First-principles data

1. Zn<sub>2</sub>STe in P-4m2, ε<sub>biax</sub> = +3% in the (001) plane: Stillinger-Weber (force field) strain energy E<sub>s</sub> 15.44 meV/atom, average in-plane normal stress (+ tensile, − compressive) 3.182 GPa